Relaxed structures from a DFT study of Co on Si's site at the perfect 60° dislocation in Si (Fd-3m)

They can include metastable forms and reference structures, such as a clean host or a free molecule. Learned potentials proposed many of the starting structures, and made any amorphous part.

The defect in the perfect supercell (CoSi575, charge -1), relaxed in r2SCAN:
576
Lattice="20.0042 -18.8602 0 20.0042 18.8602 0 0 0 15.3993" pbc="T T T"
Si 20.003 -16.501 -0.001
Si 22.226 -15.715 0
Si 15.562 -13.354 0
Si 22.233 -13.356 0
Si 17.786 -12.569 0
Si 24.457 -12.569 0
Si 11.113 -10.213 0.001
Si 17.789 -10.212 0
Si 13.338 -9.428 0
Si 20.013 -9.427 -0.001
Si 13.338 -7.071 0.001
Si 20.02 -7.07 -0.001
Si 8.885 -6.287 0.001
Si 15.563 -6.287 0
Si 8.887 -3.931 0
Si 15.563 -3.93 0.001
Si 22.241 -3.926 0
Si 4.435 -3.145 0
Si 11.111 -3.147 0.001
Si 17.787 -3.145 0.001
Si 4.438 -0.788 0
Si 11.112 -0.79 0.001
Si 17.785 -0.787 0.001
Si 24.459 -0.784 0
Si 31.12 -0.785 0
Si 6.662 -0.005 0
Si 13.336 -0.006 0.001
Si 20.008 0 0
Si 39.998 -0.001 -0.001
Si 13.336 2.35 0.002
Si 6.664 2.352 0
Si 20.005 2.358 0.001
Si 26.676 2.359 0
Si 33.341 2.364 0.001
Si 8.887 3.134 0.001
Si 15.559 3.135 0.002
Si 22.228 3.144 0
Si 28.897 3.149 0.001
Si 35.564 3.15 -0.001
Si 8.89 5.489 0.002
Si 15.557 5.491 0.002
Si 22.224 5.502 0.001
Si 28.894 5.505 0.001
Si 11.113 6.265 0.001
Si 17.776 6.288 0
Si 24.447 6.288 0
Si 31.118 6.291 0
Si 11.114 8.619 -0.001
Si 24.443 8.646 0.001
Si 13.337 9.41 0.007
Si 19.991 9.432 -0.001
Si 26.667 9.432 0.001
Si 19.985 11.791 -0.002
Si 26.664 11.789 0.001
Si 22.21 12.574 0.001
Si 22.215 14.931 -0.001
Si 32.227 -6.283 1.825
Si 18.891 -15.715 1.924
Si 18.897 -13.357 1.924
Si 25.564 -13.359 1.925
Si 14.449 -12.57 1.925
Si 21.12 -12.57 1.924
Si 14.451 -10.213 1.925
Si 21.127 -10.212 1.923
Si 27.796 -10.215 1.923
Si 10 -9.428 1.926
Si 16.676 -9.428 1.925
Si 23.352 -9.426 1.922
Si 9.999 -7.071 1.926
Si 16.679 -7.071 1.925
Si 23.375 -7.068 1.914
Si 30.015 -7.061 1.918
Si 12.224 -6.287 1.926
Si 18.904 -6.286 1.924
Si 25.61 -6.286 1.903
Si 5.548 -3.929 1.925
Si 12.225 -3.931 1.926
Si 18.902 -3.929 1.925
Si 25.585 -3.927 1.919
Si 32.213 -3.92 1.881
Si 7.773 -3.146 1.925
Si 14.45 -3.146 1.926
Si 21.125 -3.143 1.924
Si 27.809 -3.146 1.908
Si 34.44 -3.147 1.91
Si 1.102 -0.787 1.923
Si 7.775 -0.789 1.925
Si 14.449 -0.79 1.926
Si 21.122 -0.785 1.925
Si 27.796 -0.786 1.922
Si 34.445 -0.787 1.917
Si 3.326 -0.002 1.924
Si 9.999 -0.005 1.926
Si 16.673 -0.004 1.927
Si 23.345 0 1.924
Si 30.014 0.01 1.92
Si 36.667 0 1.922
Si 3.332 2.357 1.925
Si 10 2.351 1.926
Si 16.671 2.354 1.928
Si 23.34 2.359 1.926
Si 30.006 2.364 1.929
Si 36.673 2.358 1.923
Si 5.555 3.142 1.925
Si 12.224 3.134 1.928
Si 18.892 3.144 1.926
Si 25.563 3.145 1.925
Si 32.229 3.149 1.925
Si 12.223 5.49 1.928
Si 18.888 5.502 1.925
Si 25.559 5.503 1.926
Si 32.23 5.505 1.926
Si 7.782 6.287 1.924
Si 14.445 6.273 1.928
Si 21.111 6.289 1.925
Si 27.782 6.291 1.926
Si 14.445 8.627 1.935
Si 21.104 8.647 1.924
Si 27.779 8.648 1.926
Si 10.011 9.44 1.917
Si 16.654 9.441 1.915
Si 23.328 9.432 1.925
Si 16.599 11.8 1.883
Si 23.324 11.789 1.925
Si 18.842 12.575 1.906
Si 25.549 12.574 1.926
Si 18.87 14.933 1.915
Si 21.097 15.714 1.922
Si 20.002 -16.502 3.849
Si 22.225 -15.716 3.85
Si 15.561 -13.358 3.849
Si 22.23 -13.358 3.85
Si 17.785 -12.571 3.85
Si 24.453 -12.572 3.85
Si 17.789 -10.214 3.849
Si 24.46 -10.214 3.849
Si 20.014 -9.428 3.849
Si 26.683 -9.428 3.847
Si 20.024 -7.071 3.845
Si 26.688 -7.069 3.848
Si 22.252 -6.286 3.842
Si 28.907 -6.283 3.847
Si 22.242 -3.928 3.848
Si 28.904 -3.925 3.845
Si 35.548 -3.924 3.841
Si 4.433 -3.145 3.849
Si 24.466 -3.146 3.845
Si 31.128 -3.149 3.832
Si 4.439 -0.787 3.849
Si 24.459 -0.787 3.848
Si 31.118 -0.788 3.844
Si 37.778 -0.785 3.847
Si 6.663 -0.002 3.85
Si 26.681 -0.001 3.846
Si 33.34 -0.001 3.846
Si 40.002 0 3.849
Si 6.666 2.356 3.85
Si 26.676 2.358 3.85
Si 33.34 2.358 3.849
Si 35.562 3.145 3.849
Si 11.113 6.287 3.849
Si 17.774 6.293 3.849
Si 11.111 8.646 3.845
Si 17.765 8.653 3.845
Si 13.329 9.442 3.843
Si 19.989 9.435 3.847
Si 13.319 11.802 3.803
Si 19.967 11.793 3.838
Si 15.54 12.578 3.839
Si 22.199 12.574 3.844
Si 22.212 14.932 3.847
Si 17.768 15.717 3.847
Si 11.113 -10.213 3.851
Si 13.338 -9.428 3.85
Si 13.34 -7.072 3.851
Si 8.883 -6.287 3.851
Si 15.566 -6.288 3.851
Si 8.886 -3.93 3.85
Si 15.565 -3.931 3.85
Si 11.111 -3.146 3.851
Si 17.789 -3.146 3.85
Si 11.112 -0.789 3.851
Si 17.787 -0.789 3.851
Si 13.336 -0.005 3.852
Si 20.009 0 3.851
Si 13.336 2.352 3.852
Si 20.005 2.359 3.851
Si 8.889 3.141 3.85
Si 15.558 3.139 3.854
Si 22.228 3.145 3.851
Si 28.896 3.15 3.852
Si 8.891 5.499 3.85
Si 15.556 5.497 3.855
Si 22.223 5.503 3.851
Si 28.893 5.507 3.852
Si 24.446 6.289 3.85
Si 31.118 6.291 3.851
Si 24.441 8.647 3.851
Si 26.665 9.434 3.85
Si 26.661 11.79 3.852
Si 18.891 -15.716 5.775
Si 18.896 -13.358 5.775
Si 25.563 -13.359 5.775
Si 14.449 -12.571 5.775
Si 21.119 -12.572 5.775
Si 14.452 -10.214 5.775
Si 21.125 -10.214 5.775
Si 27.789 -10.215 5.775
Si 9.999 -9.427 5.775
Si 16.677 -9.429 5.775
Si 23.349 -9.428 5.775
Si 9.999 -7.071 5.775
Si 16.684 -7.072 5.775
Si 23.353 -7.07 5.775
Si 30.011 -7.068 5.775
Si 12.225 -6.287 5.775
Si 18.912 -6.288 5.775
Si 25.575 -6.285 5.775
Si 32.232 -6.286 5.775
Si 5.546 -3.929 5.775
Si 12.225 -3.931 5.775
Si 18.904 -3.93 5.775
Si 25.573 -3.927 5.775
Si 32.223 -3.926 5.774
Si 7.772 -3.145 5.775
Si 14.45 -3.147 5.775
Si 21.128 -3.145 5.775
Si 27.796 -3.143 5.774
Si 34.447 -3.143 5.774
Si 1.104 -0.786 5.775
Si 7.775 -0.788 5.775
Si 14.45 -0.79 5.775
Si 21.123 -0.787 5.775
Si 27.79 -0.785 5.774
Si 34.446 -0.785 5.774
Si 3.328 -0.001 5.775
Si 9.999 -0.003 5.775
Si 16.674 -0.005 5.775
Si 23.346 -0.002 5.775
Si 30.014 -0.003 5.774
Si 36.67 0 5.774
Si 3.332 2.357 5.775
Si 10 2.355 5.775
Si 16.672 2.352 5.775
Si 23.341 2.357 5.775
Si 30.008 2.357 5.774
Si 36.673 2.358 5.775
Si 5.555 3.143 5.775
Si 12.223 3.142 5.775
Si 18.892 3.147 5.775
Si 25.563 3.144 5.775
Si 32.23 3.145 5.774
Si 12.222 5.501 5.775
Si 18.886 5.507 5.775
Si 25.559 5.503 5.775
Si 32.23 5.503 5.775
Si 7.781 6.287 5.775
Si 14.442 6.294 5.776
Si 21.109 6.291 5.775
Si 27.78 6.294 5.774
Si 14.437 8.656 5.776
Si 21.101 8.65 5.775
Si 27.778 8.65 5.775
Si 10.006 9.433 5.775
Si 16.659 9.437 5.775
Si 23.325 9.433 5.775
Si 16.646 11.794 5.775
Si 23.311 11.791 5.775
Si 18.87 12.576 5.775
Si 25.541 12.574 5.775
Si 18.878 14.934 5.774
Si 21.103 15.716 5.775
Si 20.002 -16.502 7.7
Si 22.225 -15.716 7.7
Si 15.561 -13.357 7.7
Si 22.23 -13.358 7.7
Si 17.785 -12.571 7.7
Si 24.453 -12.572 7.7
Si 11.113 -10.213 7.699
Si 17.79 -10.214 7.7
Si 24.46 -10.214 7.701
Si 13.338 -9.428 7.699
Si 20.014 -9.428 7.701
Si 26.683 -9.428 7.702
Si 13.34 -7.072 7.699
Si 20.024 -7.071 7.704
Si 26.688 -7.069 7.702
Si 8.883 -6.287 7.699
Si 15.566 -6.288 7.699
Si 22.252 -6.286 7.708
Si 28.907 -6.283 7.703
Si 8.886 -3.93 7.699
Si 15.564 -3.931 7.699
Si 22.241 -3.928 7.702
Si 28.904 -3.924 7.704
Si 35.548 -3.923 7.708
Si 4.433 -3.145 7.7
Si 11.111 -3.146 7.699
Si 17.789 -3.146 7.699
Si 24.466 -3.145 7.705
Si 31.128 -3.148 7.715
Si 4.439 -0.787 7.7
Si 11.112 -0.789 7.699
Si 17.787 -0.789 7.699
Si 24.459 -0.786 7.701
Si 31.118 -0.787 7.704
Si 37.778 -0.785 7.702
Si 6.663 -0.002 7.7
Si 13.336 -0.005 7.699
Si 20.009 0 7.699
Si 26.681 -0.001 7.702
Si 33.34 0 7.703
Si 40.002 0 7.7
Si 6.666 2.356 7.7
Si 13.336 2.352 7.698
Si 20.005 2.359 7.699
Si 26.675 2.358 7.7
Si 33.34 2.358 7.7
Si 8.889 3.141 7.7
Si 15.558 3.14 7.697
Si 22.228 3.145 7.699
Si 35.562 3.145 7.7
Si 28.896 3.151 7.696
Si 8.891 5.499 7.7
Si 15.555 5.498 7.696
Si 22.223 5.503 7.699
Si 28.893 5.507 7.696
Si 11.113 6.287 7.701
Si 17.774 6.293 7.702
Si 24.446 6.289 7.699
Si 31.118 6.291 7.699
Si 11.111 8.646 7.705
Si 24.441 8.647 7.699
Si 17.765 8.653 7.705
Si 13.328 9.443 7.708
Si 19.989 9.435 7.703
Si 26.665 9.434 7.7
Si 13.319 11.802 7.748
Si 19.967 11.793 7.712
Si 26.661 11.79 7.698
Si 15.54 12.578 7.711
Si 22.199 12.574 7.706
Si 22.212 14.932 7.702
Si 17.768 15.717 7.702
Si 18.891 -15.715 9.625
Si 18.897 -13.357 9.625
Si 25.564 -13.359 9.625
Si 14.449 -12.57 9.624
Si 21.12 -12.57 9.625
Si 14.451 -10.213 9.624
Si 21.127 -10.212 9.626
Si 27.796 -10.215 9.627
Si 10 -9.428 9.624
Si 16.676 -9.428 9.625
Si 23.353 -9.426 9.628
Si 9.999 -7.071 9.623
Si 16.679 -7.071 9.625
Si 23.375 -7.068 9.636
Si 30.015 -7.06 9.632
Si 12.225 -6.287 9.623
Si 18.904 -6.286 9.626
Si 25.61 -6.286 9.647
Si 5.548 -3.929 9.625
Si 12.225 -3.931 9.624
Si 18.902 -3.929 9.625
Si 25.585 -3.927 9.63
Si 7.773 -3.146 9.624
Si 14.45 -3.146 9.624
Si 21.125 -3.143 9.625
Si 27.809 -3.145 9.64
Si 34.44 -3.147 9.638
Si 1.102 -0.787 9.626
Si 7.775 -0.789 9.624
Si 14.449 -0.79 9.623
Si 21.122 -0.785 9.624
Si 27.796 -0.785 9.627
Si 34.445 -0.786 9.631
Si 3.326 -0.002 9.625
Si 9.999 -0.005 9.624
Si 16.673 -0.004 9.623
Si 23.345 0 9.625
Si 30.013 0.011 9.627
Si 36.667 0 9.627
Si 3.332 2.357 9.625
Si 10 2.351 9.624
Si 16.671 2.354 9.622
Si 23.34 2.359 9.624
Si 30.005 2.366 9.62
Si 36.673 2.359 9.626
Si 5.555 3.142 9.625
Si 12.224 3.135 9.623
Si 18.892 3.144 9.624
Si 25.563 3.145 9.625
Si 32.229 3.15 9.624
Si 12.223 5.49 9.623
Si 18.888 5.503 9.625
Si 25.559 5.503 9.624
Si 32.23 5.506 9.623
Si 7.783 6.287 9.626
Si 14.444 6.275 9.624
Si 21.111 6.289 9.624
Si 27.782 6.29 9.623
Si 14.444 8.63 9.618
Si 21.104 8.647 9.626
Si 27.779 8.647 9.623
Si 10.011 9.441 9.634
Si 16.653 9.442 9.635
Si 23.328 9.432 9.625
Si 23.324 11.789 9.624
Si 18.842 12.575 9.644
Si 25.549 12.574 9.624
Si 18.87 14.933 9.634
Si 21.098 15.714 9.627
Si 32.226 -6.28 9.726
Si 32.213 -3.918 9.666
Si 16.599 11.801 9.667
Si 22.226 -15.715 11.55
Si 15.562 -13.354 11.549
Si 22.233 -13.356 11.55
Si 17.786 -12.569 11.55
Si 11.113 -10.213 11.549
Si 17.789 -10.212 11.55
Si 13.338 -9.428 11.549
Si 13.338 -7.071 11.549
Si 8.885 -6.287 11.549
Si 15.563 -6.287 11.549
Si 8.887 -3.931 11.549
Si 15.563 -3.93 11.549
Si 4.435 -3.145 11.55
Si 11.111 -3.147 11.549
Si 17.787 -3.145 11.549
Si 4.438 -0.788 11.55
Si 11.112 -0.79 11.549
Si 17.785 -0.787 11.549
Si 24.459 -0.784 11.55
Si 31.119 -0.782 11.547
Si 6.662 -0.005 11.549
Si 13.336 -0.006 11.549
Si 20.008 0 11.549
Si 6.664 2.352 11.549
Si 13.336 2.35 11.548
Si 20.005 2.358 11.549
Si 26.676 2.359 11.549
Si 33.342 2.364 11.548
Si 8.887 3.134 11.549
Si 15.559 3.135 11.548
Si 22.228 3.144 11.549
Si 28.897 3.149 11.548
Si 8.89 5.489 11.549
Si 15.557 5.491 11.549
Si 22.224 5.502 11.549
Si 28.894 5.505 11.548
Si 24.447 6.288 11.549
Si 31.118 6.291 11.549
Si 24.443 8.646 11.549
Si 13.336 9.415 11.546
Si 26.667 9.432 11.549
Si 26.664 11.789 11.549
Si 22.21 12.574 11.549
Si 20.003 -16.501 11.55
Si 24.457 -12.569 11.55
Si 24.468 -10.209 11.552
Si 20.014 -9.427 11.55
Si 26.694 -9.419 11.553
Si 20.02 -7.07 11.55
Si 26.753 -7.06 11.578
Si 22.246 -6.284 11.552
Si 29.006 -6.278 11.603
Si 22.241 -3.926 11.55
Si 28.948 -3.917 11.559
Si 35.524 -3.918 11.585
Si 24.465 -3.143 11.552
Si 31.169 -3.128 11.63
Si 37.775 -0.785 11.554
Si 26.682 0 11.551
Si 33.337 0.011 11.555
Si 39.998 0 11.55
Si 35.564 3.15 11.55
Si 11.113 6.265 11.55
Si 17.776 6.288 11.55
Si 11.114 8.62 11.552
Si 17.768 8.646 11.555
Si 19.991 9.432 11.551
Si 19.985 11.79 11.551
Si 15.454 12.581 11.61
Si 22.215 14.931 11.55
Si 17.75 15.715 11.556
Si 13.213 11.77 11.748
Si 18.895 -15.708 13.474
Si 18.9 -13.352 13.474
Si 25.561 -13.365 13.475
Si 14.449 -12.569 13.474
Si 21.123 -12.567 13.474
Si 14.451 -10.213 13.474
Si 21.128 -10.21 13.474
Si 27.786 -10.233 13.474
Si 10 -9.428 13.475
Si 16.675 -9.428 13.474
Si 23.352 -9.424 13.475
Si 9.999 -7.072 13.475
Si 16.678 -7.071 13.474
Si 23.366 -7.067 13.474
Si 30.251 -7.089 13.475
Si 12.224 -6.287 13.475
Si 18.904 -6.286 13.474
Si 25.594 -6.282 13.475
Si 32.226 -4.157 13.468
Si 5.548 -3.93 13.474
Si 12.225 -3.931 13.475
Si 18.901 -3.928 13.475
Si 25.584 -3.923 13.474
Si 7.773 -3.147 13.474
Si 14.449 -3.146 13.475
Si 21.125 -3.143 13.475
Si 27.809 -3.146 13.474
Si 34.349 -3.132 13.473
Si 1.103 -0.787 13.474
Si 7.775 -0.79 13.474
Si 14.449 -0.789 13.475
Si 21.122 -0.785 13.474
Si 27.797 -0.786 13.474
Si 34.45 -0.784 13.474
Si 3.326 -0.002 13.474
Si 9.999 -0.007 13.475
Si 16.672 -0.004 13.475
Si 23.345 0 13.474
Si 30.017 0.01 13.474
Si 36.664 0.012 13.474
Si 9.999 2.349 13.475
Si 3.33 2.355 13.475
Si 16.671 2.353 13.475
Si 23.34 2.359 13.474
Si 30.007 2.363 13.474
Si 36.678 2.366 13.474
Si 5.553 3.138 13.475
Si 12.223 3.13 13.475
Si 18.892 3.143 13.475
Si 25.564 3.145 13.474
Si 32.23 3.149 13.474
Si 12.223 5.483 13.475
Si 18.889 5.501 13.475
Si 25.559 5.503 13.474
Si 32.23 5.505 13.474
Si 7.781 6.273 13.475
Si 14.445 6.266 13.475
Si 21.111 6.288 13.475
Si 27.782 6.29 13.474
Si 14.441 8.62 13.475
Si 21.106 8.646 13.475
Si 27.78 8.647 13.474
Si 10.002 9.417 13.475
Si 16.652 9.44 13.475
Si 23.33 9.431 13.475
Co 12.229 10.75 13.474
Si 16.649 11.799 13.475
Si 23.325 11.789 13.475
Si 18.874 12.577 13.475
Si 25.55 12.573 13.475
Si 18.876 14.935 13.474
Si 21.101 15.716 13.474
Si 13.215 11.762 15.206
Si 29.005 -6.279 15.346
Si 31.171 -3.134 15.314
Si 15.454 12.58 15.34
Si 24.468 -10.209 15.397
Si 26.694 -9.42 15.396
Si 26.753 -7.061 15.371
Si 22.246 -6.284 15.397
Si 28.948 -3.918 15.389
Si 35.522 -3.919 15.362
Si 24.465 -3.143 15.397
Si 37.775 -0.786 15.394
Si 26.682 0 15.397
Si 33.337 0.011 15.393
Si 17.768 8.646 15.395
Si 17.749 15.714 15.392
